Calculated properties

[r²SCAN+U] Mn2I3Cl (C2): volumetric mass density = 3.66 g cm⁻³, decomposition energy (negative if stable) = 51 meV per atom
[r2SCAN] KIn4 (I4/mmm): theoretical Eg = 0.0 eV
[r2SCAN] Mn4Ni4As3P (P-43m): volumetric mass density = 6.84 g cm⁻³, decomposition energy (negative if stable) = 43 meV per atom, atomization energy per atom = 4.06 eV/atom, density of states at the Fermi level = 0.28 per eV per atom
[r2SCAN] NaAlO2 (sodium aluminate) (Fd-3m): formation energy from the elements = -2.7 eV/atom; vs experiment: NaAlO2 (Pna21): formation enthalpy -1137.3 kJ/mol, or -2.9468 eV/atom (298 K)
[r²SCAN+U] FeB2O4 (C2): formation energy from the elements = -2.3 eV/atom
[r²SCAN+rVV10] IrO(OH) (R3m): formation energy from the elements = -0.8 eV/atom
[r2SCAN] Li4MgP2 (R-3m): net magnetic moment μ = 0.0 μB per atom
[the RPA on the volume (on PBEsol's orbitals)] Li8ZrO6 (R-3): RPA atomic volume = 8.93 Å3/atom
[r²SCAN+rVV10] RbAgScF6 (Imma): formation energy from the elements = -3.0 eV/atom
[PBE] CaLuNi3Si5 (Ima2): net magnetic moment μ = 0.0 μB per atom
[r2SCAN] Na2BaMnV2O8 (P-3): formation energy from the elements = -2.6 eV/atom
[PBE] Mo2PtB2 (Immm): shear modulus = 102 GPa, Young's modulus = 274 GPa